DFT results

monoclinic nickel cobalt telluride (NiCo$_5$Te$_{12}$) (C2/m) by r2SCAN+rVV10 → volume 23 Å³ per atom
Sr2Al7Ge (P4mm) by r2SCAN meta-GGA → volume 22 Å³ per atom
tetragonal yttrium manganese nitride (Y$_3$Mn$_2$N$_6$) (I4/mmm) by r2SCAN meta-GGA → volume 12 Å³ per atom
CsKTlCl3 (P21/m) by r2SCAN+rVV10 → volume 34 Å³ per atom